First-principles data

[r²SCAN] Y2CuAl7 [P4mm]: nearest neighbours (Cu–Al) = 2.33 Å, nearest neighbours (Al–Al) = 2.48 Å, nearest neighbours (Y–Al) = 3.11 Å
[r²SCAN] Cs2NaAgF6 [Fm-3m]: nearest neighbours (Ag–F) = 2.09 Å, nearest neighbours (Na–F) = 2.33 Å, nearest neighbours (Cs–F) = 3.13 Å
[r2SCAN+U] MgMn4O8 [Pc]: nearest neighbours (Mn–O) = 1.84 Å, nearest neighbours (Mg–O) = 1.97 Å
[r2SCAN+rVV10] potassium tetrathiovanadate (K3VS4) [Pnma]: nearest neighbours (V–S) = 2.14 Å, nearest neighbours (K–S) = 3.10 Å
[r²SCAN] Fr2BaZn3F12 [R-3m]: nearest neighbours (Zn–F) = 1.88 Å, nearest neighbours (Ba–F) = 2.65 Å, nearest neighbours (Fr–F) = 2.96 Å
[r²SCAN] Mg2ScNpN4 [P2/m]: nearest neighbours (Np–N) = 2.12 Å, nearest neighbours (Sc–N) = 2.20 Å, nearest neighbours (Mg–N) = 2.25 Å
[r²SCAN] Y3BSe2 [Fddd]: nearest neighbours (Y–B) = 2.64 Å, nearest neighbours (Y–Se) = 2.85 Å
[r2SCAN+U] Mn2NbV3O12 [Pm]: nearest neighbours (V–O) = 1.66 Å, nearest neighbours (Nb–O) = 1.82 Å, nearest neighbours (Mn–O) = 2.05 Å
[r²SCAN] Zr3TiAs2P2 [P3m1]: nearest neighbours (Ti–P) = 2.47 Å, nearest neighbours (Zr–P) = 2.58 Å, nearest neighbours (Ti–As) = 2.68 Å, nearest neighbours (Zr–As) = 2.78 Å
[r2SCAN+U] NaCr(CO3)(SO4) [P21]: nearest neighbours (C–O) = 1.23 Å, nearest neighbours (S–O) = 1.46 Å, nearest neighbours (Cr–O) = 1.93 Å, nearest neighbours (Na–O) = 2.37 Å
[r²SCAN] RhIr(BO3)2 [R-3]: nearest neighbours (B–O) = 1.37 Å, nearest neighbours (Ir–O) = 2.05 Å, nearest neighbours (Rh–O) = 2.05 Å
[r2SCAN+U] BaLa4Cr4TiO15 [Cmmm]: nearest neighbours (Cr–O) = 1.94 Å, nearest neighbours (Ti–O) = 1.95 Å, nearest neighbours (La–O) = 2.61 Å, nearest neighbours (Ba–O) = 2.77 Å
[r²SCAN] PtAuZn6 [C2/m]: nearest neighbours (Pt–Zn) = 2.61 Å, nearest neighbours (Zn–Zn) = 2.61 Å, nearest neighbours (Au–Zn) = 2.64 Å
[r²SCAN] Tm3Co4Ge13 [Pm-3n]: nearest neighbours (Co–Ge) = 2.37 Å, nearest neighbours (Ge–Ge) = 2.66 Å, nearest neighbours (Tm–Ge) = 3.04 Å
[r2SCAN+rVV10] C14H12N2O [P-1]: nearest neighbours (H–N) = 1.04 Å, nearest neighbours (C–H) = 1.08 Å, nearest neighbours (C–N) = 1.16 Å, nearest neighbours (C–O) = 1.25 Å, nearest neighbours (C–C) = 1.39 Å
[r²SCAN] Ni5Cu3 [R-3m]: nearest neighbours (Cu–Cu) = 2.48 Å, nearest neighbours (Ni–Cu) = 2.48 Å, nearest neighbours (Ni–Ni) = 2.48 Å
[r²SCAN] Ba3BiO6 [R-3]: nearest neighbours (Bi–O) = 2.11 Å, nearest neighbours (Ba–O) = 2.59 Å
[r²SCAN] Li4PdZrO6 [C2]: nearest neighbours (Li–O) = 2.01 Å, nearest neighbours (Pd–O) = 2.02 Å, nearest neighbours (Zr–O) = 2.10 Å
[r2SCAN+rVV10] Tl3Pu2ZrTe6 [C2/m]: nearest neighbours (Zr–Te) = 2.95 Å, nearest neighbours (Pu–Te) = 3.14 Å, nearest neighbours (Tl–Te) = 3.38 Å
[r²SCAN] HfNi6Al [P4/mmm]: nearest neighbours (Ni–Al) = 2.47 Å, nearest neighbours (Ni–Ni) = 2.47 Å, nearest neighbours (Hf–Ni) = 2.58 Å
[r²SCAN] Au4Zn5 [C2/m]: nearest neighbours (Au–Zn) = 2.62 Å
[r2SCAN+rVV10] Tl3AgI5 [P-62c]: nearest neighbours (I–I) = 2.90 Å, nearest neighbours (Ag–I) = 3.07 Å, nearest neighbours (Tl–I) = 3.35 Å
[r²SCAN] Mg3NiIn [Pmma]: nearest neighbours (Mg–Ni) = 2.62 Å, nearest neighbours (In–In) = 2.99 Å
[r²SCAN] Sr9In3O2 [P-3m1]: nearest neighbours (Sr–O) = 2.52 Å, nearest neighbours (Sr–In) = 3.71 Å